First-principles data

Formula	Symmetry	System	Theory	Result
KCuCrN2	P-4m2, #115	constrained to the KCuWN2 lattice	optB88-vdW	calculated E_gap 0.0 eV
AlBC	P-6m2, #187	-	MS2	calculated E_gap 0.0 eV
PtIr3GeSi3	Pm, #6	-	r2SCAN+rVV10	enthalpy of formation -0.7 eV per atom
NbTiC2	P4/mmm, #123	-	DFT (PBE)	mean atomic volume 11 Å3/atom